Crystal & Case & Theory & Remark & Gallium-71 quadrupolar coupling C_Q [MHz] & EFG tensor asymmetry \\
\hline
InGaZnO$_{4}$ with an amorphous structure & Ga atom (bonded to 6 O; 3.99 Å from the defect) at an O vacancy (charge 0; the missing O was bonded to 1 In, 1 Ga and 1 Zn; nearest metals In at 1.4 Å, Ga at 1.6 Å, Zn at 2.3 Å, Zn at 2.8 Å and Zn at 3.0 Å) & r2SCAN & such values missed their lab check; a learned potential made the glass & 10.9 & 0.31 \\
amorphous multicomponent oxide with In, Ga and Zn cations in a mole ratio of 1:3:2 & Ga atom (neighbours O at 1.89, 1.97, 1.97 and 2.06 Å; H at 1.64 Å; nearest metal Ga at 3.02 Å; 1.64 Å from the defect) at interstitial H (charge -1; as H on metal; nearest metals Ga at 1.6 Å, Zn at 1.8 Å, Ga at 3.0 Å, Ga at 3.3 Å and Zn at 3.4 Å) & HSE06 on r2SCAN geometries & such values missed their lab check; a learned potential made the glass; usually not the lowest form at this charge; the sign means little, as η is near 1 & -15.5 & 0.92 \\
Ga$_{2}$O$_{3}$ with an amorphous structure & Ga atom (bonded to 4 O; 2.46 Å from the defect) at interstitial H (charge -1; as H on metal; nearest metals Ga at 1.6 Å, Ga at 2.2 Å, Ga at 2.5 Å, Ga at 2.6 Å and Ga at 3.2 Å) & r2SCAN & such values missed their lab check; a learned potential made the glass; usually not the lowest form at this charge; includes a lasting rearrangement of the glass & 23.3 & 0.70 \\
amorphous multicomponent oxide with In, Ga and Zn cations in a mole ratio of 1:2:1 & Ga atom (with a share of the trapped electrons; neighbours O at 1.84, 1.91 and 1.97 Å; nearest metal In at 2.55 Å; 2.6 Å from the defect) at an O vacancy holding one H (charge -1; as H on metal; the missing O was bonded to 1 In, 1 Ga and 1 Zn; nearest metals In at 2.0 Å, Zn at 2.1 Å, Ga at 2.6 Å, Ga at 3.2 Å and Zn at 3.5 Å) & r2SCAN & such values missed their lab check; a learned potential made the glass; metals trap two of the electrons, and in HSE06 such forms are almost never as stable as charge +1; includes a lasting rearrangement of the glass & 27.2 & 0.18 \\